crystal & space group & experimental value & method & remark & formation energy from the elements [eV atom⁻¹] \\
\hline
tetragonal TaVO5 & I4mm & - & r²SCAN & doubtful: it includes the strain energy of another functional's geometry & -2.6 \\
Mo2SSe3 & P-3m1 & - & PBE+D3(BJ) & - & -0.8 \\
tetragonal PbGa4 & P4/nbm & - & r2SCAN+rVV10 & doubtful: it includes the strain energy of another functional's geometry & 0.1 \\
tetragonal Th2PO2I & P4mm & - & MACE-MPA-0 (machine-learned potential) & - & -2.6 \\
monoclinic Ni3Cd3Te4 & Pm & - & GGA-PBEsol & - & -0.1 \\
Ti4C3N & Pm-3m & - & PET-OMat-S (machine-learned potential) & - & -1.1 \\
MoPF & P-6m2 & - & PBE+D3(BJ) & - & -0.6 \\
hexagonal TaMoS2Se2 & P-6m2 & - & PBE+D3(BJ) & - & -0.9 \\
cubic BaPbZr2O6 & Fm-3m & - & GGA-PBEsol & - & -2.9 \\
orthorhombic Ti2Co2GeSi & Pmn21 & - & vdW-DF-C09 & doubtful: it includes the strain energy of another functional's geometry & -0.8 \\
orthorhombic lithium metatantalate & Pnma & LiTaO3 (hexagonal, R3c): formation enthalpy -1419.2 kJ/mol (298 K) & r²SCAN & doubtful: it includes the strain energy of another functional's geometry & -2.9 \\
CuPt-ordered Ga2PAs & - & - & MS2 & doubtful: it includes the strain energy of another functional's geometry & -0.4 \\
NbMoS4 & R3m & - & PET-OMat-S (machine-learned potential) & doubtful: it includes the strain energy of another functional's geometry & -0.9 \\
triclinic Ta2NbWS8 & P-1 & - & GGA-PBE & doubtful: it relaxed to a cell whose proportions differ from the given one's by over 8% & -0.8 \\
orthorhombic Ga3P2As & Imm2 & - & r²SCAN & - & -0.5 \\
rhombohedral lithium scandium tetrafluoride & R-3m & - & GGA-PBEsol & - & -3.5 \\
SrPbHf2O6 & I4mm & - & r²SCAN & doubtful: it includes the strain energy of another functional's geometry & -3.3 \\
tetragonal Pb2NbSnO6 & P4/mmm & - & SevenNet-0 (machine-learned potential) & - & -1.7 \\
tetragonal Bi2CoNiO6 & P4mm & - & GGA-PBE & doubtful: it includes the strain energy of another functional's geometry & -1.0 \\
orthorhombic gallium orthoniobate & Pmc21 & - & GGA-PBEsol & - & -2.2 \\
tetragonal TiWRuAl2 & I4mm & - & GGA-PBEsol & - & -0.3 \\
AlYLu2O6 & R32 & - & GGA-PBEsol & - & -3.3 \\
rhombohedral yttrium monoaluminate & R-3c & YAlO3 (perovskite, Pnma): formation enthalpy -1813.4 kJ/mol (298 K) & WC & doubtful: it includes the strain energy of another functional's geometry & -3.4 \\
BaPbNb2O6 & P4/mmm & - & r²SCAN & doubtful: it includes the strain energy of another functional's geometry & -2.6 \\
Cu2CoSn & Fm-3m & - & LDA & not the ground state & 0.2 \\
trigonal NbWMo2Se8 & P3m1 & - & PBE+D3(BJ) & - & -0.7 \\
monoclinic Na4Cu2CrO6 & Cm & - & PBE+U & - & -1.5 \\
rhombohedral CdZnSe2 & R3m & - & GGA-PBE & - & -0.6 \\
orthorhombic KScHf2O6 & Amm2 & - & GGA-PBE & doubtful: it includes the strain energy of another functional's geometry & -3.1 \\
trigonal Ga2AlPAs2 & P3m1 & - & GGA-PBEsol & - & -0.4 \\
rhombohedral Cd2SSe & R-3m & - & GGA-PBE & doubtful: it includes the strain energy of another functional's geometry & -0.5 \\
monoclinic CoNiZn8O10 & Cm & - & PBE+U & - & -1.7 \\